[r²SCAN+rVV10] Pmn21-HfO2 (polar orthorhombic) as a freestanding (101) slab 6 cation layers thick, indexed on a 3.4 × 5.1 × 3.8 Å cell, with 1 × (OH⁻ added on the positive face and H⁺ added on the negative face) per 26 Å² cell, faces named by its polarization as cut (remark: not checked against measurements; the film left that phase as it relaxed, and what it became depends on the search): effective coordination number in cation layer 1 (counted from the polarization's positive face) = 5.5, effective coordination number in cation layer 2 (counted from the polarization's positive face) = 6.8, effective coordination number in cation layer 3 (counted from the polarization's positive face) = 6.8, effective coordination number in cation layer 4 (counted from the polarization's positive face) = 6.7, effective coordination number in cation layer 5 (counted from the polarization's positive face) = 6.7, effective coordination number in cation layer 6 (counted from the polarization's positive face) = 5.8